First-principles data

Formula, Symmetry, System, Method, Remark, Density of states within about 0.2 eV of the Fermi level [states/eV per atom]
SrPd2In, P6_3/mmc, -, r2SCAN, -, 0.459
Zr3C, -, "film, in (11-20) orientation,, ca. 8 Å thick", PBEsol, -, 1.033
CaMg3Zn (010), P2_1/m, 8.5 Å slab, PBEsol, doubtful, 0.498
Au2Ag3, -, "film, in (0001) orientation,, film thickness ~12 Å, {111}-oriented with respect to the parent cubic axes, Li in place of the outermost Ag", PBEsol, -, 0.378